Computed values

cubic Ti₄C₃N in Pm3̄m
functional: DFT (PBEsol)
remark: doubtful: it includes the strain energy of another functional's geometry
formation enthalpy: -1.2 eV per atom

NiTa2O6 in P42/mnm, spins ferromagnetic
functional: revTPSS
remark: doubtful: it includes the strain energy of another functional's geometry
formation enthalpy: -2.3 eV per atom